{"formula": "Mn2WAl", "sg": "P4/mmm", "xc": "r²SCAN", "field gradient Vzz (Mn) [×10²¹ V/m²]": -2.56, "field gradient's asymmetry (Mn)": 0.60, "quadrupole coupling size (Mn) [MHz]": 20.4, "highest NQR line (Mn) [MHz]": 5.77, "field gradient Vzz (Al) [×10²¹ V/m²]": 1.23, "field gradient's asymmetry (Al)": 0.00}